{"formula": "diamond cubic Si", "case": "Nb_Si, charge +1, atom: Si with 4 Si at 2.36 to 2.43 Å and 1 Nb at 3.12 Å, 3.1 Å from the defect", "xc": "r2SCAN ΔSCF", "remark": "such values missed their lab check; one k-point can split like atoms by about 0.3 eV; the frozen core may make Si's shifts 10 to 20% too large", "core-level Si 2p binding-energy shift (relative to the perfect crystal) [eV]": 0.44, "initial-state part of the Si 2p shift (relative to the perfect crystal) [eV]": 0.52, "final-state (screening) part of the Si 2p shift (relative to the perfect crystal) [eV]": -0.08}